Simulation summary

We ran HSE06+D3(BJ) on monoclinic C10H4Br2N4S4 (space group P21/c) (external pressure of 2 GPa) and found that its lowest q = 0 optical phonon frequency ν_opt (minus sign if imaginary) is 38.34 cm-1.
When Cs2SiS3 (space group C2/m) is calculated with EV93, the average electron effective mass is 1.59 m_e.
When tetragonal Hf1 Pd4 Ti1 (space group P42/mmc) is calculated with PET-OMat-S (machine-learned potential), the G_Hill is 39.92 GPa, the Young's modulus E in the Hill approximation is 110.4 GPa, the maximum zone-centre phonon frequency ω_max of the modelled cell is 253.2 cm-1, the relative energy vs. Cmmm ordering is -7.154 meV/atom and the polycrystalline Poisson's ratio ν (Hill average) is 0.383.
We ran r2SCAN meta-GGA on trigonal Hf1 Mn1 Sb2 (space group P-3m1) and found that its unit cell dimension a is 4.078 angstrom, its cell length c is 6.504 angstrom, its density ρ is 8.454 g/cm³ and its mean nearest-neighbour (NN) spacing is 2.837 angstrom.
When monoclinic Co2 Sc2 Zr3 (space group C2/m) (external pressure of 4.5 GPa) is calculated with N12, the electronic DOS in a window of about ±0.2 eV centered on the Fermi energy is 1.178 states/eV per atom.
When trigonal Ba1 Ir1 O6 Pt1 (space group P312) is calculated with M06-SX, the computed electronic band gap is 1.5 eV.
We ran PET-MAD-S 1.6 (machine-learned potential) on trigonal Al1 B2 N2 Sb1 (space group P3m1) and found that its lowest q = 0 optical phonon frequency ν_opt (minus sign if imaginary) is 128.7 cm-1.
When monoclinic Cu1 Ni2 Se6 (space group C2/m) is calculated with HSE03, the electronic DOS in a window of about ±0.2 eV centered on the Fermi energy is 0.375 states/eV per atom.
When hexagonal B1 Co6 Ga2 (space group P-62m) is calculated with PET-OMat-S (machine-learned potential), the formation enthalpy is -0.1 eV/atom.
We ran DFT (PBEsol) on Al3Sc2In2N7 (space group I4/mmm) and found that its harmonic average of the effective mass of holes over crystal directions is 0.534 m_e.
We ran rVV10 on C6H12S2 (space group P-1) (at 1.5 GPa) and found that its computed minimum vertical band gap is 2.061 eV.
We ran r2SCAN meta-GGA on orthorhombic Hf2 In1 Ti2 (space group Pmmm) (biaxial ε_∥ = +2%, (001) plane) (remark: doubtful) and found that its E(ε) − E(0) is 7.644 meV/atom.
We ran AM05 on TaTiRu2 (space group Pmma) and found that its electronic DOS in a window of about ±0.2 eV centered on the Fermi energy is 0.628 states/eV per atom.
We ran DFT (PBEsol) on wurtzite germanium carbide (biaxial ε_∥ = -1.5%, (0001) plane) and found that its lowest q = 0 optical phonon frequency ν_opt (minus sign if imaginary) is 151.6 cm-1, its mean clamped-ion dielectric constant is 7.822, its polarization-averaged long-wavelength refractive index is 2.797 and its birefringence (n_e − n_o) is 0.103.
We ran DFT (PBEsol) on tetragonal Co1 Ga5 U1 (space group P4/mmm) (+1% [001] uniaxial strain) (remark: without LO-TO splitting) and found that its highest-frequency Γ mode without LO–TO splitting is 263 cm-1.
We ran r2SCAN meta-GGA on MgCu2-type ScNi2 (+2% [001] uniaxial strain) and found that its density ρ is 6.674 g/cm³, its mean nearest-neighbour (NN) spacing is 2.545 angstrom, its shortest Sc nearest-neighbour distance is 2.827 angstrom, its distance from Sc to its farthest first-shell neighbor is 2.972 angstrom and its mean lateral strain ε_lat is -0.676 %.